DFT (r2SCAN) gives S-doped 4H-SiC (P6₃mc, 1.3×10²¹ cm⁻³, 2.78% of Si sites substituted) (periodic array of neutral dopants, hexagonal site beside 4 C, at the undoped r2SCAN lattice, site symmetry m, no SOC) (remark: not checked against measurements; another form is close in energy, and other methods may prefer it) a mean energy of the S s level in the conduction band (above the valence band edge) of 2.66 eV, a bottom of the S s level in the conduction band (above the valence band edge) of 2.22 eV, a top of the S s level in the conduction band (above the valence band edge) of 2.93 eV, a filling of the S s level in the conduction band of 0.0 % and a share on S of the S s level in the conduction band of 29 %.